Fe2CoPd (space group P4/mmm), (110) surface, 7.6 Å film
functional: DFT (PBEsol)
remark: doubtful
spin polarization near the Fermi level: -54.41 %